Calculated properties

LC-ωPBE-D3(BJ)/SMD//B3LYP-D4 predicts that HF-mediated Si–Ge bond scission in the SiGe model cluster SiH(GeH3)F-GeH3 in water (associative attack at 1 molar etchant, with 3 more water molecules included explicitly) (remark: this method missed its lab check; the change with temperature is unreliable; ωB97M-V's barriers for Ge and SiGe are far above those from measured etch rates) has a log10 of the Eyring rate per bond in s⁻¹ (80 °C, 1 mol/L of etchant) of -3.3.

LC-ωPBE-D3(BJ)/SMD//B3LYP-D4 predicts that the reaction of Si(NH2)3-NHSi(NH2)3 (SiN cluster model) with liquid water to break the Si-N bond (associative pathway in pure water, 3 extra explicit H2O) (remark: this method missed its lab check; the change with temperature is unreliable; ωB97M-V's Si-N barriers are far below those from measured etch rates) has a log10 of the Eyring rate per bond in s⁻¹ (80 °C, in pure water) of 1.2 and a log10 of the Eyring rate per bond in s⁻¹ (160 °C, in pure water) of 1.6.